Simulation summary

formula & system & functional & ∫(ρ↑ − ρ↓) dV over the atom's Voronoi cell [electrons] \\
\hline
m-hafnia & Sr-vacancy pair (Sr$_\text{Hf}$–V$_\text{O}$), charge -1, spin 1/2, on the O site with 3 Hf at a mean 2.08 Å, about C1 symmetry, nucleus: Hf with 6 O at 1.98 to 2.24 Å, 3.56 Å from the atom with the most spin & r2SCAN on HSE06 geometries & 0.220 \\
beta-silicon carbide & P-vacancy pair (P$_\text{Si}$–V$_\text{C}$), 3C polytype, charge +2, spin 1/2, about C3v symmetry, nucleus: Si with 4 C at 1.87 to 1.91 Å, 3.03 Å from the atom with the most spin, mean of 3 alike & PBEsol on HSE06 geometries & 0.018 \\
Si (silicon) & Au-Na pair (Au$_\text{Si}$–Na$_\text{i}$), charge -1, spin 1/2, about C1 symmetry, nucleus: Si with 4 Si at 2.33 to 2.36 Å, 5.94 Å from the atom with the most spin & PBEsol on HSE06 geometries & 0.026 \\